First-principles data

| Crystal | Symmetry | Case | Theory | Remark | Result |
|---|---|---|---|---|---|
| orthorhombic Au2CaGaMg | F222 | - | DFT-HSE06 | - | DOS near EF (about ±0.4 eV) 0.378 states/eV per atom; maximum phonon frequency at Γ (simulation cell) 263.2 1/cm |
| tetragonal CoNb2Ta2 | I4/mmm | - | vdW-DF-C09 | - | DOS near EF (about ±0.4 eV) 0.912 states/eV per atom |
| orthorhombic Al3Fe5Mn | Fmm2 | - | DFT-PBEsol | doubtful | DOS near EF (about ±0.4 eV) 0.869 states/eV per atom; spin polarization near the Fermi level 1.21 %; Hill shear modulus 89.09 GPa; VRH-averaged elastic modulus E 229.6 GPa; maximum phonon frequency at Γ (simulation cell) 388.5 1/cm; maximum site-projected spin moment 1.438 μ_B |
| rhombohedral Ag3Bi6Ni2Pt | R-3 | +0.5% biaxial strain in the (0001) plane | DFT-HSE06 | - | DOS near EF (about ±0.4 eV) 0.310 states/eV per atom; strain energy per atom 0.480 meV/atom; avg. in-plane stress (+ = tension) 0.566 GPa |
| orthorhombic AgPt4Ti5 | Pmmm | - | revTPSS | - | DOS near EF (about ±0.4 eV) 1.032 states/eV per atom |
| trigonal As4B3In3Sb2 | P3m1 | - | DFT-PBEsol | - | DOS near EF (about ±0.4 eV) 0.247 states/eV per atom; Hill shear modulus 23.50 GPa; VRH-averaged elastic modulus E 62.89 GPa; elastic stiffness constant C11 83.56 GPa; elastic stiffness constant C12 36.90 GPa; elastic stiffness constant C13 58.56 GPa |
| monoclinic Cu10InSn | C2/m | -2.4% biaxial strain in the (010) plane, other dimensions held | DFT (LDA) | doubtful | DOS near EF (about ±0.4 eV) 0.268 states/eV per atom |
| monoclinic scandium monogermanide | P2_1/m | - | r2SCAN+SOC | - | DOS near EF (about ±0.4 eV) 0.473 states/eV per atom |
| Cr2MoFe6Si3 | Immm | - | optPBE-vdW | - | DOS near EF (about ±0.4 eV) 0.992 states/eV per atom; spin polarization near the Fermi level 80.06 %; maximum site-projected spin moment 1.603 μ_B |
| tetragonal Nb2Te | P4/nmm | - | OFR2 | - | DOS near EF (about ±0.4 eV) 0.666 states/eV per atom |
| orthorhombic GaMn6Si3Sn2 | Cmmm | at 8 GPa | DFT (LDA) | - | DOS near EF (about ±0.4 eV) 1.123 states/eV per atom; spin polarization near the Fermi level 4.09 %; maximum site-projected spin moment 0.975 μ_B |
| trigonal GeSi4Sn | P3m1 | -0.8% uniaxial strain along [0001] | PBEsol+SOC | - | DOS near EF (about ±0.4 eV) 0.093 states/eV per atom |
| tetragonal CSi5Y8 | I-4 | - | optB88-vdW | - | DOS near EF (about ±0.4 eV) 0.420 states/eV per atom |
| Pd5Ag4 | I4/mmm | - | DFT (LDA) | - | DOS near EF (about ±0.4 eV) 0.737 states/eV per atom |
| tetragonal CoMn4PdV6 | I4/mmm | - | DFT-PBEsol | - | DOS near EF (about ±0.4 eV) 0.897 states/eV per atom; spin polarization near the Fermi level 3.95 %; maximum site-projected spin moment 0.935 μ_B |
| Sc4FeRu3 | Im-3m | - | DFT-PBEsol | - | DOS near EF (about ±0.4 eV) 1.006 states/eV per atom; spin polarization near the Fermi level -39.59 %; Hill shear modulus 52.10 GPa; VRH-averaged elastic modulus E 138.9 GPa; maximum phonon frequency at Γ (simulation cell) 271.5 1/cm; maximum site-projected spin moment 1.712 μ_B |
| monoclinic N2Ti3Zn2Zr | Pm | - | DFT-r2SCAN | - | DOS near EF (about ±0.4 eV) 0.504 states/eV per atom; maximum phonon frequency at Γ (simulation cell) 589.1 1/cm; mixing energy relative to Ti2ZnN and Zr2ZnN in the R-3m structure 21.29 meV/atom |
| Ga2B5N6P | R3m | - | DFT-PBEsol | - | DOS near EF (about ±0.4 eV) 0.049 states/eV per atom; Hill shear modulus 152.2 GPa; VRH-averaged elastic modulus E 379.6 GPa; elastic stiffness constant C11 427.0 GPa; elastic stiffness constant C12 145.9 GPa; elastic stiffness constant C13 116.5 GPa |
| rhombohedral niobium indium carbide | R3m | - | DFT (LDA) | - | DOS near EF (about ±0.4 eV) 0.403 states/eV per atom |
| orthorhombic AgCa2In4Pt | Amm2 | - | BLYP | - | DOS near EF (about ±0.4 eV) 0.404 states/eV per atom |
| monoclinic LuSbTeY | C2/m | - | DFT-HSE06 | - | DOS near EF (about ±0.4 eV) 0.349 states/eV per atom; Hill shear modulus 37.30 GPa; VRH-averaged elastic modulus E 93.89 GPa; maximum phonon frequency at Γ (simulation cell) 181.2 1/cm; mixing energy relative to Y2SbTe and Lu2SbTe in the R-3m structure -1.060 meV/atom; Poisson's ratio (Voigt–Reuss–Hill average) 0.259 |
| orthorhombic As2LaPd2 | Fmmm | - | DFT-r2SCAN | - | DOS near EF (about ±0.4 eV) 0.328 states/eV per atom |
| tetragonal Al4Ir4NiPt2Rh | I4mm | - | DFT-HSE06 | - | DOS near EF (about ±0.4 eV) 0.538 states/eV per atom; Hill shear modulus 96.15 GPa; VRH-averaged elastic modulus E 255.0 GPa; mixing energy relative to Ir2PtNiAl2 and Ir2PtRhAl2 in the P4mm structure 24.12 meV/atom; Poisson's ratio (Voigt–Reuss–Hill average) 0.326; polycrystalline longitudinal elastic wave velocity vl 5.051 km/s |
| monoclinic SeSnTe7Zr3 | Pm | - | DFT (LDA) | - | DOS near EF (about ±0.4 eV) 0.348 states/eV per atom |